Simulation summary

According to r2SCAN-D4//ωB97X-D3(BJ), the gas-phase dissociation Cu(nacnac)(PH3) → Cu(nacnac) + PH3 (nacnac: N,N'-dimethyl-2,4-pentanediiminato) (remark: not checked against measurements) has a bond dissociation energy (BDE) at 0 K of 1.34 eV.

At the PBE0-D3(BJ)//ωB97X-D3(BJ) level, the removal of CO from gaseous Ru(CO)3(OH2) to leave Ru(CO)2(OH2) (remark: not checked against measurements) shows a bond dissociation energy (BDE) at 0 K of 1.70 eV.

According to B2GP-PLYP-D3(BJ)//ωB97X-D3(BJ), the gas-phase bond fission of SbOF yielding SbO + F (remark: not checked against measurements) has a bond dissociation energy (BDE) at 0 K of 4.61 eV.

At the PBE0-D3(BJ)//ωB97X-D3(BJ) level, the gas-phase dissociation Mn(MeCp)(CO)3 → Mn(MeCp)(CO)2 + CO (remark: not checked against measurements; the double hybrid and the other functionals disagree; a ground state's spin is unsure) shows a bond dissociation energy (BDE) at 0 K of 2.05 eV.

According to B2GP-PLYP-D3(BJ)//ωB97X-D3(BJ), the gas-phase dissociation PhNHMe → C6H6N (SMILES [NH]c1ccccc1) + CH3 (parent molecule: N-methylaniline) (remark: not checked against measurements; spin-contaminated) has a bond dissociation energy (BDE) at 0 K of 3.19 eV.

According to ωB97M-V//ωB97X-D3(BJ), the gas-phase dissociation RuCp(SiH3)(CO)2 → Ru(SiH3)(CO)2 + Cp (remark: not checked against measurements) has a bond dissociation energy (BDE) at 0 K of 4.60 eV.

At the B2GP-PLYP-D3(BJ)//ωB97X-D3(BJ) level, the gas-phase dissociation PhOMe → OPh + CH3 (parent molecule: anisole) (remark: not checked against measurements; spin-contaminated) shows a bond dissociation energy (BDE) at 0 K of 2.82 eV.

At the B2GP-PLYP-D3(BJ)//ωB97X-D3(BJ) level, the gas-phase bond fission of CBrI2 yielding CBrI + I (remark: not checked against measurements) shows a bond dissociation energy (BDE) at 0 K of 1.92 eV.